When Sn2Ge3SiN8 (space group R3m) (+1.5% uniaxial strain along [0001], other dimensions held) is calculated with DFT-HSE06, the computed energy gap is 2.6 eV. When Ti<sub>4</sub>Pt<sub>4</sub>In<sub>2</sub>BiSb (space group No. 82) (uniaxially strained by +3% along [110]) is calculated with DFT-r2SCAN, the computed energy gap is 0.8 eV.